* Li$_{2}$RbTeF (P4/mmm, no. 123): DFT-PBEsol electron effective mass 0.29 m_0
* Cd$_{2}$PCl$_{2}$ (C2/m, no. 12): MS0 electron effective mass 0.39 m_0
* PbVAsO6 (P312): r2SCAN+rVV10 (remark: doubtful) electron effective mass 1.40 m_0
* ScCsSTe (R3m, no. 160): TM electron effective mass 0.50 m_0
* Si5Sn (I-4m2): DFT-r2SCAN electron effective mass 0.28 m_0
* Mg$_{2}$SiGeP$_{4}$ (I$\bar{4}$, no. 82): DFT-r2SCAN (remark: doubtful) electron effective mass 0.38 m_0
* CdKP (P6$_{3}$/mmc, no. 194): PBEsol+D3(BJ) electron effective mass 0.06 m_0
* Al$_{2}$Ga$_{2}$Sb$_{3}$As (Pmm2, no. 25): DFT-r2SCAN electron effective mass 0.13 m_0
* CsZnI3 (Cmc21): r2SCAN+D3(BJ)-ATM electron effective mass 0.38 m_0
* I$_{3}$BrCl$_{4}$ (Pm, no. 6): r2SCAN+D3(BJ) (remark: doubtful) electron effective mass 1.81 m_0
* Sr2TlInCl6 (R3): vdW-DF-cx electron effective mass 0.99 m_0
* SnInNaF$_{6}$ (P312, no. 149): DFT-HSE06 electron effective mass 0.62 m_0
* AlGaY$_{2}$N$_{4}$ (I$\bar{4}$, no. 82), same cell size and shape as In$_{2}$GaAlN$_{4}$: SCAN electron effective mass 0.76 m_0
* GaK$_{3}$P$_{2}$O$_{8}$ (C2/m, no. 12): DFT-PBEsol electron effective mass 0.53 m_0
* SrBaTe$_{2}$ (R3m, no. 160): DFT-PBEsol electron effective mass 0.47 m_0
* Sc$_{3}$KCs$_{2}$Te$_{6}$ (C2/m, no. 12): DFT-r2SCAN (remark: doubtful) electron effective mass 0.64 m_0
* HgMg$_{4}$Se$_{2}$Te$_{3}$ (Imm2, no. 44): DFT-PBEsol electron effective mass 0.13 m_0
* Ca$_{3}$Sr$_{2}$BaSi$_{2}$Cl$_{4}$ (C2, no. 5): DFT-r2SCAN (remark: doubtful) electron effective mass 0.43 m_0
* Na2AgBi (Cmcm): DFT-r2SCAN electron effective mass 0.18 m_0
* Al$_{5}$In$_{2}$P$_{3}$Sb$_{4}$ (R3m, no. 160): DFT-r2SCAN (remark: doubtful: the gap is so narrow that the bands may be inverted) electron effective mass 0.15 m_0
* Al$_{2}$SiTe (I$\bar{4}$2d, no. 122): DFT-r2SCAN (remark: doubtful) electron effective mass 0.34 m_0
* TlNa$_{2}$KBr$_{3}$Cl (Pm, no. 6): DFT-PBEsol (remark: doubtful) electron effective mass 0.68 m_0
* CoAgSeS (Cm, no. 8): MVS electron effective mass 0.37 m_0
* Cs2TeCl4I2 (I4/m): DFT-r2SCAN electron effective mass 0.43 m_0